{"compound": "HfSe₂/HfS₂ heterobilayer", "method": "r2SCAN+rVV10", "binding energy [meV/Å²]": 13.8, "spacing [Å]": 3.37, "interface dipole [eV]": -0.00366}
{"compound": "monolayer WSi₂N₄ in contact with RhTe₂", "method": "r2SCAN+rVV10 with HSE06 band edges", "remark": "this method failed a lab check: a barrier's change between two contacts, against spectra", "electron barrier [eV]": 2.04, "hole barrier [eV]": 0.658}
{"compound": "MgAl₂S₄/SnS₂ heterobilayer", "method": "r2SCAN+rVV10 with HSE06 band edges", "electron barrier from the lower sheet into the upper [eV]": 2.00}
{"compound": "Ta(110)/NbC(100) stack", "method": "r2SCAN+rVV10", "work of separation [J/m²]": 4.52, "shortest distance across [Å]": 2.17, "contact potential [eV]": 1.25}
{"compound": "V(110)–SrF₂(111) interface", "method": "r2SCAN+rVV10 with HSE06 band edges", "electron barrier [eV]": 2.30}
{"compound": "PdCoO₂(0001)/Ti(0001) stack, coincidence cell 3", "method": "r2SCAN+rVV10", "work of separation [J/m²]": 7.15, "shortest distance across [Å]": 2.14, "contact potential [eV]": 3.22}
{"compound": "YBiHf2O8", "space_group": "P2", "method": "PBEsol", "shear modulus [GPa]": 41, "Young's modulus [GPa]": 105}
{"compound": "monolayer WSi₂N₄ in contact with Pt(110)", "method": "r2SCAN+rVV10 with HSE06 band edges", "remark": "this method failed a lab check: a barrier's change between two contacts, against spectra", "electron barrier [eV]": 1.05, "hole barrier [eV]": 1.65}
{"compound": "AgCoO₂(0001)/IrF₃(0001) stack", "method": "r2SCAN+rVV10", "shortest distance across [Å]": 2.00, "interface dipole [eV]": -3.28}
{"compound": "LiBr(110)/BiO₂(100)", "method": "r2SCAN+rVV10 with HSE06 band edges", "valence offset (film less substrate) [eV]": -1.08, "conduction offset (film less substrate) [eV]": 2.74}
{"compound": "ZnIn₂Se₄(100)/GaAs(110)", "method": "r2SCAN+rVV10 with HSE06 band edges", "valence offset (film less substrate) [eV]": -0.657, "conduction offset (film less substrate) [eV]": -0.146}
{"compound": "ZnPS3 on SnS2", "method": "r2SCAN+rVV10", "binding energy [meV/Å²]": 13.0, "spacing [Å]": 3.44, "interface dipole [eV]": -0.00349}
{"compound": "Fm-3m Pt(110) on P42/mnm Bi2MgO6(110)", "method": "r2SCAN+rVV10", "remark": "this method failed a lab check: work of separation", "work of separation [J/m²]": 2.48}
{"compound": "P21/c TaON(100) on Pcca BiGaO3(001)", "method": "r2SCAN+rVV10 with HSE06 band edges", "valence offset (film less substrate) [eV]": -0.490, "conduction offset (film less substrate) [eV]": -0.354}
{"compound": "Fm-3m YB12(110) on Fd-3m C(100), fit 3", "method": "r2SCAN+rVV10", "remark": "this method failed a lab check: work of separation", "work of separation [J/m²]": 5.34}
{"compound": "Si(110)/Si₃Ge(112) [diamond structure (110)] stack", "method": "r2SCAN+rVV10", "work of separation [J/m²]": 3.55, "shortest distance across [Å]": 2.35, "interface dipole [eV]": 0.0610}